Simulation summary

Calculations on a vacancy–aluminum defect pair (VO–AlHf) in hafnia [No. 29] (charge +2, spin 1/2, on the O site with 4 Hf at a mean 2.18 Å, about C1 symmetry, nucleus: Hf with 7 O at 2.05 to 2.28 Å, 3.7 Å from the atom with the most spin) with r2SCAN on HSE06 geometries (remark: the electron may be partly the host's own) yield an atomic spin population (Voronoi partitioning) of -0.001 electrons.
With HSE, we obtain for a gallium–gold defect pair (GaSi–AuSi) in silicon (charge +1, spin 1/2, about Cs symmetry, nucleus: Si with 4 Si at 2.35 to 2.36 Å, 3.75 Å from the atom with the most spin, mean of 2 alike) an atomic spin population (Voronoi partitioning) of 0.030 electrons, a net s-electron spin within the atom's projector augmented-wave sphere of 0.002 electrons, a p-orbital spin population in the atom's PAW sphere of 0.013 electrons and an atomic d spin population ρ_d (PAW sphere) of 0.001 electrons.
With PBEsol on HSE06 geometries, we obtain for a substitutional beryllium impurity at the silicon site (BeSi) in zinc-blende silicon carbide (3C polytype, charge 0, spin 1, about C2v symmetry, nucleus: Si with 4 C at 1.87 to 1.90 Å, 1.87 Å from the atom with the most spin, mean of 2 alike) an atomic spin population (Voronoi partitioning) of 0.012 electrons.